## Ti$_4$PTe$_5$ (C2/m, #12)
r²SCAN results
plasma frequency ω$_p$: 2.08 eV
√⟨v_F²⟩: 2.99 ×10⁵ m/s
resistivity–mean free path product (ρλ): 36.2 ×10⁻¹⁶ Ω m²
minimum unscreened plasma frequency: 1.23 eV
ħω_p (max): 3.01 eV
resistivity scaling figure of merit ρλ for the best axis: 17.6 ×10⁻¹⁶ Ω m²

## Zr$_2$AgGa$_3$ (Cm, #8)
r²SCAN results
plasma frequency ω$_p$: 3.07 eV
√⟨v_F²⟩: 4.32 ×10⁵ m/s
resistivity–mean free path product (ρλ): 23.2 ×10⁻¹⁶ Ω m²
minimum unscreened plasma frequency: 2.49 eV
ħω_p (max): 3.73 eV
resistivity scaling figure of merit ρλ for the best axis: 16.3 ×10⁻¹⁶ Ω m²

## Mg$_8$Ag$_2$In (Imm2, #44)
r²SCAN results
plasma frequency ω$_p$: 5.45 eV
√⟨v_F²⟩: 8.91 ×10⁵ m/s
resistivity–mean free path product (ρλ): 15.6 ×10⁻¹⁶ Ω m²
minimum unscreened plasma frequency: 4.92 eV
ħω_p (max): 6.08 eV
resistivity scaling figure of merit ρλ for the best axis: 13.1 ×10⁻¹⁶ Ω m²

## Zn$_2$GaAl$_4$ (R-3m, #166)
r²SCAN results
plasma frequency ω$_p$: 10.35 eV
√⟨v_F²⟩: 13.9 ×10⁵ m/s
resistivity–mean free path product (ρλ): 6.69 ×10⁻¹⁶ Ω m²
minimum unscreened plasma frequency: 10.20 eV
ħω_p (max): 10.64 eV
resistivity scaling figure of merit ρλ for the best axis: 6.68 ×10⁻¹⁶ Ω m²

## Ba$_9$Nb$_{10}$O$_{30}$ (P-1, #2)
r²SCAN results
plasma frequency ω$_p$: 3.62 eV
√⟨v_F²⟩: 5.48 ×10⁵ m/s
resistivity–mean free path product (ρλ): 21.3 ×10⁻¹⁶ Ω m²
minimum unscreened plasma frequency: 3.49 eV
ħω_p (max): 3.69 eV
resistivity scaling figure of merit ρλ for the best axis: 20.7 ×10⁻¹⁶ Ω m²

## SrMg$_4$Ge$_2$ (P4$_2$/mnm, #136)
r²SCAN results
plasma frequency ω$_p$: 2.84 eV
√⟨v_F²⟩: 4.56 ×10⁵ m/s
resistivity–mean free path product (ρλ): 30.5 ×10⁻¹⁶ Ω m²
minimum unscreened plasma frequency: 2.51 eV
ħω_p (max): 3.00 eV
resistivity scaling figure of merit ρλ for the best axis: 29.4 ×10⁻¹⁶ Ω m²

## YRhCu (P-6m2)
r²SCAN results
plasma frequency ω$_p$: 4.31 eV
√⟨v_F²⟩: 5.23 ×10⁵ m/s
resistivity–mean free path product (ρλ): 14.1 ×10⁻¹⁶ Ω m²
minimum unscreened plasma frequency: 3.65 eV
ħω_p (max): 4.60 eV
resistivity scaling figure of merit ρλ for the best axis: 12.4 ×10⁻¹⁶ Ω m²

## Ti$_3$AuH$_3$ (Pm-3n, #223)
r²SCAN results
plasma frequency ω$_p$: 3.25 eV
√⟨v_F²⟩: 3.52 ×10⁵ m/s
resistivity–mean free path product (ρλ): 17.5 ×10⁻¹⁶ Ω m²

## Sr$_3$ZnBi (C2/m, #12)
r²SCAN+rVV10 results
plasma frequency ω$_p$: 1.72 eV
√⟨v_F²⟩: 3.78 ×10⁵ m/s
resistivity–mean free path product (ρλ): 71.1 ×10⁻¹⁶ Ω m²
minimum unscreened plasma frequency: 0.44 eV
ħω_p (max): 2.63 eV
resistivity scaling figure of merit ρλ for the best axis: 34.4 ×10⁻¹⁶ Ω m²

## TiNb$_5$Mo$_6$ (Immm, #71)
r²SCAN results
plasma frequency ω$_p$: 7.03 eV
√⟨v_F²⟩: 6.44 ×10⁵ m/s
resistivity–mean free path product (ρλ): 7.02 ×10⁻¹⁶ Ω m²
minimum unscreened plasma frequency: 6.50 eV
ħω_p (max): 7.67 eV
resistivity scaling figure of merit ρλ for the best axis: 6.02 ×10⁻¹⁶ Ω m²

## La$_7$PtBr$_{12}$ (R-3, #148)
r²SCAN+rVV10 results
plasma frequency ω$_p$: 1.04 eV
√⟨v_F²⟩: 2.75 ×10⁵ m/s
resistivity–mean free path product (ρλ): 128 ×10⁻¹⁶ Ω m²
minimum unscreened plasma frequency: 0.26 eV
ħω_p (max): 1.77 eV
resistivity scaling figure of merit ρλ for the best axis: 45.2 ×10⁻¹⁶ Ω m²

## Ca$_3$La$_2$Ag$_9$ (C222, #21)
r²SCAN results
plasma frequency ω$_p$: 3.08 eV
√⟨v_F²⟩: 3.95 ×10⁵ m/s
resistivity–mean free path product (ρλ): 22.3 ×10⁻¹⁶ Ω m²
minimum unscreened plasma frequency: 2.97 eV
ħω_p (max): 3.17 eV
resistivity scaling figure of merit ρλ for the best axis: 21.1 ×10⁻¹⁶ Ω m²

## NdCrGe$_3$ (P6$_3$/mmc, #194)
r²SCAN results
plasma frequency ω$_p$: 2.13 eV
√⟨v_F²⟩: 3.91 ×10⁵ m/s
resistivity–mean free path product (ρλ): 46.0 ×10⁻¹⁶ Ω m²
minimum unscreened plasma frequency: 1.33 eV
ħω_p (max): 2.43 eV
resistivity scaling figure of merit ρλ for the best axis: 35.6 ×10⁻¹⁶ Ω m²

## Sr$_2$RhPd$_3$Ge$_4$ (P-4m2, #115)
r²SCAN results
plasma frequency ω$_p$: 4.56 eV
√⟨v_F²⟩: 5.29 ×10⁵ m/s
resistivity–mean free path product (ρλ): 13.3 ×10⁻¹⁶ Ω m²
minimum unscreened plasma frequency: 2.79 eV
ħω_p (max): 5.22 eV
resistivity scaling figure of merit ρλ for the best axis: 9.90 ×10⁻¹⁶ Ω m²

## Sr2IrGa6 (P-3m1)
r²SCAN results
plasma frequency ω$_p$: 3.77 eV
√⟨v_F²⟩: 5.90 ×10⁵ m/s
resistivity–mean free path product (ρλ): 21.6 ×10⁻¹⁶ Ω m²
minimum unscreened plasma frequency: 3.70 eV
ħω_p (max): 3.81 eV
resistivity scaling figure of merit ρλ for the best axis: 21.3 ×10⁻¹⁶ Ω m²

## GdMoC$_2$ (Pnma, #62)
r²SCAN results
plasma frequency ω$_p$: 2.89 eV
√⟨v_F²⟩: 3.70 ×10⁵ m/s
resistivity–mean free path product (ρλ): 24.0 ×10⁻¹⁶ Ω m²
minimum unscreened plasma frequency: 2.50 eV
ħω_p (max): 3.40 eV
resistivity scaling figure of merit ρλ for the best axis: 18.7 ×10⁻¹⁶ Ω m²

## SrCuZn11 (C2/m)
r²SCAN results
plasma frequency ω$_p$: 5.83 eV
√⟨v_F²⟩: 8.07 ×10⁵ m/s
resistivity–mean free path product (ρλ): 12.6 ×10⁻¹⁶ Ω m²
minimum unscreened plasma frequency: 5.26 eV
ħω_p (max): 6.78 eV
resistivity scaling figure of merit ρλ for the best axis: 10.5 ×10⁻¹⁶ Ω m²

## SrEuZrTiO$_6$ (F-43m, #216)
r²SCAN results
plasma frequency ω$_p$: 0.32 eV
√⟨v_F²⟩: 1.21 ×10⁵ m/s
resistivity–mean free path product (ρλ): 853 ×10⁻¹⁶ Ω m²
transport spin polarization P$_t$: 96 %

## Ag6ZnAl5 (C2/m)
r²SCAN results
plasma frequency ω$_p$: 7.21 eV
√⟨v_F²⟩: 10.2 ×10⁵ m/s
resistivity–mean free path product (ρλ): 10.4 ×10⁻¹⁶ Ω m²
minimum unscreened plasma frequency: 6.65 eV
ħω_p (max): 7.70 eV
resistivity scaling figure of merit ρλ for the best axis: 8.82 ×10⁻¹⁶ Ω m²

## SrMgGa2Si (Imm2)
r²SCAN results
plasma frequency ω$_p$: 3.15 eV
√⟨v_F²⟩: 5.59 ×10⁵ m/s
resistivity–mean free path product (ρλ): 29.7 ×10⁻¹⁶ Ω m²
minimum unscreened plasma frequency: 2.62 eV
ħω_p (max): 3.96 eV
resistivity scaling figure of merit ρλ for the best axis: 20.1 ×10⁻¹⁶ Ω m²

## Li4Sr2PbSn (Pmm2)
r²SCAN results
plasma frequency ω$_p$: 0.92 eV
√⟨v_F²⟩: 3.15 ×10⁵ m/s
resistivity–mean free path product (ρλ): 191 ×10⁻¹⁶ Ω m²
minimum unscreened plasma frequency: 0.75 eV
ħω_p (max): 1.15 eV
resistivity scaling figure of merit ρλ for the best axis: 128 ×10⁻¹⁶ Ω m²

## TlV$_2$Cl$_6$ (C2/m, #12)
r²SCAN+U+rVV10 results
plasma frequency ω$_p$: 0.42 eV
√⟨v_F²⟩: 0.77 ×10⁵ m/s
resistivity–mean free path product (ρλ): 233 ×10⁻¹⁶ Ω m²
minimum unscreened plasma frequency: 0.29 eV
ħω_p (max): 0.50 eV
resistivity scaling figure of merit ρλ for the best axis: 167 ×10⁻¹⁶ Ω m²

## Y$_3$Ga$_4$ (Cmcm, #63)
r²SCAN results
plasma frequency ω$_p$: 2.58 eV
√⟨v_F²⟩: 3.39 ×10⁵ m/s
resistivity–mean free path product (ρλ): 27.3 ×10⁻¹⁶ Ω m²
minimum unscreened plasma frequency: 1.81 eV
ħω_p (max): 3.32 eV
resistivity scaling figure of merit ρλ for the best axis: 18.1 ×10⁻¹⁶ Ω m²

## Zr$_3$Al$_2$O (P4$_1$32, #213)
r²SCAN results
plasma frequency ω$_p$: 1.76 eV
√⟨v_F²⟩: 2.73 ×10⁵ m/s
resistivity–mean free path product (ρλ): 46.8 ×10⁻¹⁶ Ω m²